Calculated properties

* orthorhombic YRh<sub>2</sub>Bi<sub>2</sub> (space group Pmmn, No. 59), (010) slab, 7.1 Å film: HSE06 DOS within ~0.2 eV of E<sub>F</sub> 0.512 states/eV per atom